First-principles data

compound  symmetry  case  functional  remark  result
transition state of the gas-phase ligand exchange Ir(Me-amd)(CO)2 + SiH3N(CH3)2 → Ir(N(CH3)2)(CO)2 + SiH3N(C(CH3)(NCH3))(CH3)  -  singlet path, step 1 of 2; Me-amd: N,N'-dimethylacetamidinate  ωB97X-D3(BJ)  -  distance between the Si and N atoms that become bonded in the reaction 2.71 Å; Si-N MBO (bond formed on reaction) 0.09
GaP (F-43m) with B on 3.12% of the Ga sites (7.7×10²⁰ cm⁻³)  -  periodic array of neutral dopants, at the undoped r2SCAN lattice, no spin-orbit coupling  LAK on r2SCAN geometries  not checked against measurements  VBM shift upon doping, with host-core alignment 0.002 eV; Bloch spectral weight of the VB edge 98 %; atom-projected weight of B at the valence band edge E_V 0.4 %; conduction-band shift ΔE_c relative to the undoped crystal, aligned at the host cores -0.044 eV; spectral weight retained by the conduction band edge 91 %; boron character of the conduction band edge 2.8 %
diamond cubic elemental silicon  -  nearest-neighbor In_Si–Te_Si pair, spin-1/2 defect with charge 0 in a roughly C_3v configuration  r2SCAN on HSE06 geometries  the cell is far too small for this state  combined contribution of all indium atoms to the net spin magnetisation 0.01 electrons; combined contribution of all silicon atoms to the net spin magnetisation 0.97 electrons; combined contribution of all tellurium atoms to the net spin magnetisation 0.02 electrons
rutile germanium(IV) oxide  P4_2/mnm  Fe_Ge defect  HSE  -  nearest-neighbour Fe–O distance, charge state +1 1.83 Å; distance of the Fe atom from the lattice site, charge +1 0.00 Å; nearest-neighbour Fe–O distance, charge state 0 1.86 Å; distance of the Fe atom from the lattice site, charge 0 0.00 Å; nearest-neighbour Fe–O distance, charge state -1 1.96 Å; distance of the Fe atom from the lattice site, charge -1 0.00 Å
Al2O3/GaN(0001)  -  O atom (bonded to 3 Al at 1.79 to 1.85 Å; 2.5 Å from the defect's centre; 1.0 Å into the amorphous Al2O3 from the interface at the N face (000-1) of GaN) at an N vacancy (charge +3; 0.9 Å into the GaN from the interface at the N face (000-1) of GaN) in a stack  HSE06 ΔSCF  atoms' shifts narrowly missed their lab check; one small model of the interface; the glass has partly ordered  O 1s BE shift (reference: mean peak position inside the amorphous Al2O3, defect absent) 1.91 eV
ScF3(100) at its sixfold site  -  ligand transfer F* + Al(CH3)3 → CH3* + AlF(CH3)2, which hands CH3 to a top Sc atom (originally bonded to 6 F), 1.62 nm² cell  RPBE//r2SCAN+rVV10  r2SCAN+rVV10 missed its lab check on barriers; a higher saddle may lie on the way; a lower path may exist  forward activation barrier starting from the adsorbed reactant 0.70 eV; energy of the TS referenced to the separated reactants 0.29 eV; reverse reaction barrier with the products still adsorbed 0.83 eV; overall activation barrier including product desorption (maximum energy increase from any state to a subsequent one) 1.10 eV
wurtzite GaN  P63mc  Mn on Ga's site next to interstitial Li, charge 0, spin 5/2, about Cs symmetry, nucleus: Ga with 4 N at 1.93 to 1.96 Å, 3.14 Å from the atom with the most spin, mean of 2 alike  r2SCAN on HSE06 geometries  the isotropic part lacks core polarization; in a test radical the isotropic part was over 25% off the all-electron value  ⁶⁹Ga isotropic hyperfine coupling 7.74 MHz; ⁶⁹Ga anisotropic hyperfine parameter b (A∥ = a + 2b) 0.56 MHz
amorphous In-Ga oxide (In:Ga = 1:5)  -  O atom (neighbours Ga at 1.85 Å (which has 5 O), Ga at 1.88 Å (5 O), Ga at 1.94 Å (4 O); 2.62 Å from the defect) at an O vacancy (charge 0; the missing O was bonded to 3 Ga; nearest metals Ga at 1.5 Å, Ga at 1.6 Å, Ga at 2.1 Å, Ga at 3.3 Å and Ga at 3.4 Å), 1 eV broadening, energy scale calibrated to ZnO's measured peak  LAK with a full core hole on r2SCAN geometries  not checked against measurements; a learned potential made the glass  maximum cross-section σ_max of the 1st of 5 O K-edge absorption peaks 0.86 Mb; oxygen K-edge photoabsorption cross section at peak 2 of 5 1.08 Mb; O K-edge NEXAFS cross section at the 3rd of 5 maxima 0.61 Mb; O K-edge absorption cross section at the 4th of 5 peaks 0.55 Mb; O K-edge absorption cross section at the 5th of 5 peaks 0.59 Mb
amorphous Ga-Zn oxide (Ga:Zn = 1:5)  -  Zn atom (bonded to 4 O; 3.62 Å from the defect) at an O vacancy holding two H (charge +2; as one H on metal and a hydroxyl; the missing O was bonded to 4 Zn; nearest metals Zn at 1.9 Å, Zn at 1.9 Å, Zn at 2.3 Å, Zn at 2.9 Å and Zn at 3.1 Å)  LAK on r2SCAN geometries  such values missed their lab check; a learned potential made the glass  ⁶⁷Zn quadrupolar coupling constant C_Q 15.6 MHz
AlH* dissociation to Al* and H* on the Ni(111) surface  -  -  rev-vdW-DF2  the saddle is mainly another motion than the bond's breaking  Al-H bond length in the transition state (breaking bond) 1.64 Å; magnitude of the imaginary vibrational wavenumber at the saddle point, slab kept rigid 668 1/cm; net Bader charge on the adsorbate in the activated complex 0.92 e; ZPE(TS) − ZPE(reactant state) -0.04 eV
amorphous Ga-Zn oxide (Ga:Zn = 2:1)  -  O atom (bonded to 3 Ga; 3.33 Å from the defect) at interstitial H (charge +1; as a hydroxyl; nearest metals Ga at 2.4 Å, Zn at 2.5 Å, Ga at 2.6 Å, Ga at 3.0 Å and Ga at 3.1 Å)  HSE06 on r2SCAN geometries  such values missed their lab check; a learned potential made the glass  C_Q (e²qQ/h) of ¹⁷O 6.22 MHz
CuAu-I ordered InGaAs2  -  nearest-neighbor H_i–H_i pair, In and Ga in alternate (001) planes (the real alloy is mostly random), charge 0, Cs symmetry, local vibrational mode: the highest of 4, mainly a stretch of H-H  r²SCAN  -  mode kinetic energy fraction on one of the two defect H atoms 0.50; fraction of the mode's kinetic energy on the other of the two defect H atoms 0.50; tilt of the oscillation direction away from the c-axis for one of the two H atoms of the defect complex 22 degrees